Computed values

compound, symmetry, case, functional, remark, calculated energy band gap [eV], experiment
monoclinic Li2YScS4, "P2/m, #10", fixed Li2YScSe4 cell, HSE06 hybrid DFT, -, 2.98, -
WSnO4, Pnna, +2.4% shear strain between [010] and [001], DFT (PBEsol), doubtful: the differences between the cells may be largely numerical noise or rounding, 0.85, "unstrained WSnO4 (α (orthorhombic), Pnna): band gap = 1.7 eV (indirect, approximate)"
monoclinic MgHgSe2, "C2/m, #12", -, HSE06 hybrid DFT, -, 0.00, -
monoclinic Ag2Cd3Sn, "C2/m, #12", fixed Ag2In3Sn cell, DFT (PBEsol), -, 0.00, -
W2AlInS8, C2/m, C2/m order with 0% unlike pairs, HSE06 hybrid DFT, -, 0.67, -
AgGaCl4, P-1, -, rev-vdW-DF2, -, 2.93, -
SeS, P1, -, DSH, -, 3.09, -
hexagonal CrWPt6, "P-6m2, #187", -, HISS, -, 0.00, -
In5GaP6, P3m1, "+2% biaxial strain in the (0001) plane, other dimensions held", WC, -, 0.24, -
Cs4CrTe4, I-42m, -, optB88-vdW, -, 0.50, -
rhombohedral B5PAs4, "R3m, #160", -, r2SCAN-L, -, 1.29, -
beta-Zn2V2O7, "C2/m, #12", strained +5.4% in shear between [010] and [100], DFT (PBEsol), doubtful: it relaxed to a cell whose proportions differ from the given one's by over 8%, 1.91, -